Calculated properties

* free pair of neutral technetium and barium atoms, energetically most favorable electronic state identified: scalar-relativistic r2SCAN energy of the HOMO with the atoms 1.4 Å apart -4.74 eV, energy of the HOMO with the atoms 1.5 Å apart -4.23 eV, energy of the HOMO with the atoms 1.6 Å apart -3.63 eV, energy of the HOMO with the atoms 1.8 Å apart -2.84 eV, energy of the HOMO with the atoms 2 Å apart -2.40 eV, energy of the HOMO with the atoms 2.2 Å apart -3.27 eV